DFT results

In2Ga3P5 (space group I-4m2), (100) surface, 4.0 Å film by r²SCAN -> electron affinity (EA) 3.71 eV
Cu7Ag (space group P2/m), neutral vacancy on the Cu sublattice (VCu) (site 1 of 5), 32-atom cell, Cu-rich by r²SCAN -> defect formation energy 1.22 eV
Co2MnTa (space group Fm-3m) by r2SCAN+rVV10 -> DOS within ~0.2 eV of EF 0.452 states/eV per atom, average band velocity magnitude at EF 3.732 10⁵ m/s, spin polarization P close to the Fermi level 79.41 %, largest local spin magnetic moment μ_spin 3.623 μ_B
4Ha-tantalum diselenide, sheet, 2 layers by HSE06+D3(BJ) -> DOS within ~0.2 eV of EF 0.654 states/eV per atom